formula	space group	functional	mean atomic volume of the structure optimised with a machine-learned potential and not with DFT [Å^3/atom]	MLFF formation energy E_form of the MLFF-optimised structure without DFT re-optimisation [eV/atom]	MLP-predicted formation energy with respect to competing phases for a structure relaxed by the MLP only, without DFT [meV per atom]
BiSe2	C2/m	a learned potential, on a structure that the potential relaxed and DFT didn't	28.46	-0.226	40
monoclinic ZrBi2O5	No. 9	a learned potential, on a structure that the potential relaxed and DFT didn't	15.26	-2.099	68
orthorhombic Ta2CoS6	No. 58	a learned potential, on a structure that the potential relaxed and DFT didn't	17.90	-0.819	147
tetragonal Mn4W2ZrB4	No. 139	a learned potential, on a structure that the potential relaxed and DFT didn't	10.72	-0.321	152
hexagonal BeTaB	No. 194	a learned potential, on a structure that the potential relaxed and DFT didn't	9.83	-0.698	21
monoclinic NiTa4H5	No. 10	a learned potential, on a structure that the potential relaxed and DFT didn't	9.67	-0.063	128
trigonal SnPd8Co6	No. 147	a learned potential, on a structure that the potential relaxed and DFT didn't	13.49	-0.119	68
rhombohedral Sc5Zn3S4	No. 166	a learned potential, on a structure that the potential relaxed and DFT didn't	17.84	-1.377	116
tetragonal Os3Zr5C	No. 123	a learned potential, on a structure that the potential relaxed and DFT didn't	17.02	-0.604	43
hexagonal Ba4H7	No. 194	a learned potential, on a structure that the potential relaxed and DFT didn't	17.96	-0.535	54
monoclinic IrY2Se5	No. 15	a learned potential, on a structure that the potential relaxed and DFT didn't	23.74	-1.266	258
tetragonal Rh2V3	No. 139	a learned potential, on a structure that the potential relaxed and DFT didn't	13.59	-0.320	82
triclinic WLi3O5H	No. 2	a learned potential, on a structure that the potential relaxed and DFT didn't	9.27	-2.172	47
orthorhombic MoMg3N4	No. 31	a learned potential, on a structure that the potential relaxed and DFT didn't	12.73	-0.851	7
rhombohedral Ga5Mn3Mg4	No. 166	a learned potential, on a structure that the potential relaxed and DFT didn't	17.80	-0.036	132
triclinic NiCu2Na4F10	No. 2	a learned potential, on a structure that the potential relaxed and DFT didn't	11.81	-2.472	15
InSbS3	Pnma	a learned potential, on a structure that the potential relaxed and DFT didn't	23.23	-0.542	-10
cubic In3HgAgSb4	No. 215	a learned potential, on a structure that the potential relaxed and DFT didn't	30.91	-0.031	104
orthorhombic Co5ReTa2B2	No. 65	a learned potential, on a structure that the potential relaxed and DFT didn't	11.03	-0.292	86
monoclinic CdSb2As2	No. 14	a learned potential, on a structure that the potential relaxed and DFT didn't	27.11	-0.006	57
orthorhombic Pd2TaGe3	No. 59	a learned potential, on a structure that the potential relaxed and DFT didn't	16.36	-0.188	274
Lu12VMo4ReFe18	P-3m1	a learned potential, on a structure that the potential relaxed and DFT didn't	16.10	-0.029	77
trigonal Be6MoC4	No. 156	a learned potential, on a structure that the potential relaxed and DFT didn't	7.35	-0.254	63
monoclinic In5Pd7	No. 10	a learned potential, on a structure that the potential relaxed and DFT didn't	16.52	-0.617	18
orthorhombic Y2Te3 (yttrium(III) telluride)	No. 62	a learned potential, on a structure that the potential relaxed and DFT didn't	32.25	-1.564	108
CaPt	Cmcm	a learned potential, on a structure that the potential relaxed and DFT didn't	22.56	-0.722	71
tetragonal OsTa2Si	No. 86	a learned potential, on a structure that the potential relaxed and DFT didn't	15.84	-0.433	108
triclinic Au3Bi3Y2Eu2CeCaO18	No. 1	a learned potential, on a structure that the potential relaxed and DFT didn't	14.13	-2.193	61
orthorhombic Ni2Sr2O5	No. 55	a learned potential, on a structure that the potential relaxed and DFT didn't	12.01	-1.966	98
orthorhombic InPtRhAs	No. 26	a learned potential, on a structure that the potential relaxed and DFT didn't	17.35	-0.434	107
tetragonal BeCaO2	No. 122	a learned potential, on a structure that the potential relaxed and DFT didn't	10.04	-3.016	205
Ni2AlS4	Imma	a learned potential, on a structure that the potential relaxed and DFT didn't	15.97	-0.710	57